Simulation summary

According to EAM (force field), NiAl3 [Pmmm] (remark: doubtful: it relaxed to a cell whose proportions differ from the given one's by over 8%; without LO-TO splitting) has a highest zone-center phonon of 294 cm⁻¹.